{"compound": "In_Hf near the a-HfO2/a-InGaZn4O7 interface", "system": "6.0 Å into the amorphous HfO2 from interface 2, at a site bonded to 6 O", "method": "HISS", "remark": "one site in one model; a metastable level in HSE06; involves a charge at which the stack's own anions bond to each other; the same calculation in HSE06 missed its lab check", "+1/0 trap level above the valence band edge of amorphous InGaZn4O7 [eV]": 2.54}